AgCoRhF₆ (space group P312) by r²SCAN => net spin moment 0.3 μB/atom
Fe2NiSn3 (space group Cmmm) by PET-OMat-S (machine-learned potential) => average volume per atom 18 Å3/atom
D019 Mn₃Sn by r²SCAN => electronic density of states near the Fermi level (within about 0.2 eV) 0.790 states/eV per atom, spin polarization near EF -52.90 %, Hill shear modulus 54.52 GPa, polycrystalline Young's modulus (Hill) 124.7 GPa, elastic stiffness c11 117.3 GPa, elastic stiffness c12 21.03 GPa
BeHgSiSe₄ (space group I4̄), on the lattice of BeHgGeSe4 by r²SCAN => Hill shear modulus 24.62 GPa, polycrystalline Young's modulus (Hill) 61.47 GPa, elastic stiffness c11 63.05 GPa, elastic stiffness c12 25.56 GPa, elastic stiffness c13 32.15 GPa
Ti4Pd2Si3Ge (space group Amm2) by WC => calculated energy gap 0.0 eV
ScZrBi (space group I4/mmm), -1.5% biaxial strain in the (110) plane by GGA-PBEsol => average volume per atom 23 Å3/atom
CoAu4Cu5 (space group P3m1) by GGA-PBEsol => net spin moment 0.2 μB/atom
Bi3Sb2S2 (space group C2/m) by BEEF-vdW => electronic density of states near the Fermi level (within about 0.2 eV) 0.335 states/eV per atom
lead orthogermanate (Pb₂GeO₄) (space group Pnma), on the lattice of Pb2SiO4 by HSE06 => calculated energy gap 4.0 eV
GaAlBAs₃ (space group Cm) by HSE03 => calculated lowest direct bandgap 1.553 eV, orientationally averaged effective hole mass (harmonic average) 0.203 m₀
La5Cd2Sn (space group I4/mcm), -3.6% biaxial strain in the (001) plane, other dimensions held by HSE12s => calculated energy gap 0.0 eV
AgCu2Sn4 (space group C2/m) by HSE06 => electronic density of states near the Fermi level (within about 0.2 eV) 0.349 states/eV per atom, Hill shear modulus 20.92 GPa, polycrystalline Young's modulus (Hill) 57.02 GPa, Poisson's ratio from the Hill-averaged bulk and shear moduli 0.363, polycrystalline P-wave velocity 3.506 km s⁻¹, transverse elastic wave velocity in the polycrystal 1.626 km s⁻¹